Computed values

At the HSE06 level, hydrogen at an interstitial site next to substitutional palladium in c-Si (charge 0, spin 1/2, about C1 symmetry, nucleus: Si with 4 Si at 2.35 to 2.36 Å, 3.83 Å from the atom with the most spin) (remark: the isotropic part lacks core polarization) shows a ²⁹Si A-tensor principal component of least magnitude of -15.6 MHz, an intermediate-magnitude principal value of the ²⁹Si hyperfine tensor of -16.1 MHz and a largest-magnitude principal component of A(²⁹Si) of -27.3 MHz.